Computed values

Sn4Mg3CdO8, two-dimensional structure
functional: DFT (r2SCAN)
remark: doubtful: it includes the strain energy of another functional's geometry
mixing enthalpy ΔH_mix with respect to SnCdO2 and SnMgO2 in the same 2D structure: 2.497 meV atom⁻¹

Sn2MgCdO4, sheet
functional: hybrid DFT (HSE06)
remark: doubtful: it includes the strain energy of another functional's geometry
mixing enthalpy ΔH_mix with respect to SnCdO2 and SnMgO2 in the same 2D structure: -0.296 meV atom⁻¹